First-principles data

| compound | space group | system | method | remark | transition level above valence band (+1/-1) [eV] | transition level below conduction band (+1/-1) [eV] |
|---|---|---|---|---|---|---|
| stibnite Sb2S3 | Pnma | Sr on Sb's site, on the 4c site with 6 S neighbours at a mean 2.84 Å | hybrid DFT (HSE06) | not checked against measurements | 0.51 | 1.33 |